At the hybrid DFT (HSE06) level, antifluorite lithium sulfide (space group Fm-3m, No. 225) shows a calculated lowest direct bandgap of 5.422 eV.

At the DFT (LDA) level, LiBaAs (space group P-6m2) (at 1.5 GPa) shows an electron effective mass m* of 0.12 m_e.